Calculated properties

crystal & system & theory & remark & E_vac(modified) − E_vac(unmodified), each relative to the potential deep in the slab [eV] \\
\hline
initially clean β-Si₃N₄(10-10) with 9.1 H/nm² adsorbed & 1.32 nm² surface cell & rev-vdW-DF2//r²SCAN+rVV10 & a rebuilt layer, which a real surface needn't reach & -1.37 \\
initially bare MgO(100), after replacing 11.4 O per nm² by S & 1.41 nm² cell & RPBE//r²SCAN+rVV10 & a rebuilt layer, which a real surface needn't reach; the slab may be too thin & 2.30 \\
H-capped 4H-SiC(0001) with 1.0 H per nm² swapped for I (one H on every top Si before exchange) & 0.98 nm² surface cell & RPBE//r²SCAN+rVV10 & on the hexagonally stacked one of this polytype's two terraces; r2SCAN+rVV10 missed its lab check on level shifts & 0.11 \\
GaN(10-10) terminated by one OH per top Ga and one H per top N, after OH→F substitution of 2.0 per nm² & 0.99 nm² surface cell & r²SCAN+rVV10 & - & 0.47 \\
InP(110) surface carrying 12.2 adsorbed iodine atoms per nm², with no adsorbates beforehand & 1.47 nm² surface cell & HSE06//r²SCAN+rVV10 & a lower structure may exist; a rebuilt layer, which a real surface needn't reach; r2SCAN+rVV10 missed its lab check on level shifts & 0.94 \\
clean rutile SnO₂(110) surface with 6.2 H nm⁻² adsorbed & 1.29 nm² surface cell & RPBE//r²SCAN+rVV10 & a rebuilt layer, which a real surface needn't reach; electrons probably enter the slab's conduction band, so it's sensitive to the cell and method; sensitive to the slab's thickness & -2.08 \\
F adsorbed on clean Si(111)-2×2 (adatom and rest-atom structure), 11.7 atoms/nm² & 1.53 nm² surface cell & r²SCAN+rVV10 & a rebuilt layer, which a real surface needn't reach; this method missed its lab check on level shifts & 1.59 \\
a rearranged form of amorphous Ta2O5 with OH, after adsorbing 6.3 HCl per nm² & 1.27 nm² cell & RPBE//r²SCAN+rVV10 & a rebuilt layer, which a real surface needn't reach; one patch of a glass that a learned potential made; the starting surface has a lower form & 1.40 \\